DFT results

formula & case & method & remark & electronic energy of the singlet state with respect to the triplet state [eV] \\
\hline
gaseous RuMeF2⁻ & triplet, anion of: difluoro(methyl)ruthenium & r²SCAN-D4//ωB97X-D3(BJ) & the singlet is spin-contaminated, so the true gap is probably about twice this & 0.44 \\